## Al in place of one Ti atom in the top plane of the Si/Ti-terminated C54-TiSi2(131) surface, axes a < b < c
rev-vdW-DF2 results
Al height above the topmost atoms of the clean surface: -0.29 Å
deviation of the aluminum atom from the regular lattice position: 0.25 Å
r(Al–nearest Si): 2.57 Å
r(Al–nearest Ti): 2.93 Å
Bader charge on Al: 1.24 e
largest shift in a host atom's position: 0.22 Å

## Rh(111) slab with a single Al-for-Rh substitution at 2.2 Å depth
rev-vdW-DF2 results
Al height above the topmost atoms of the clean surface: -2.14 Å
deviation of the aluminum atom from the regular lattice position: 0.02 Å
r(Al–nearest Rh): 2.62 Å
Bader charge on Al: 2.03 e
largest shift in a host atom's position: 0.03 Å

## substitutional Al at the Si site 0.6 Å below the Co/Si-terminated CoSi(100) surface
rev-vdW-DF2 results
Al height above the topmost atoms of the clean surface: -0.56 Å
deviation of the aluminum atom from the regular lattice position: 0.09 Å
r(Al–nearest Co): 2.36 Å
r(Al–nearest Si): 2.65 Å
Bader charge on Al: 1.78 e
largest shift in a host atom's position: 0.13 Å

## Al in place of one Ru atom 4.2 Å below the Al/Ru-terminated RuAl(110) surface
rev-vdW-DF2 results
Al height above the topmost atoms of the clean surface: -4.14 Å
deviation of the aluminum atom from the regular lattice position: 0.08 Å
shortest distance from the Al atom to another Al atom: 2.69 Å
r(Al–nearest Ru): 2.81 Å
Bader charge on Al: 0.76 e
largest shift in a host atom's position: 0.18 Å

## Al_Cu in the outermost atomic layer of Cu(110)
rev-vdW-DF2 results
Al height above the topmost atoms of the clean surface: 0.10 Å
deviation of the aluminum atom from the regular lattice position: 0.10 Å
r(Al–nearest Cu): 2.53 Å
Bader charge on Al: 1.08 e
largest shift in a host atom's position: 0.03 Å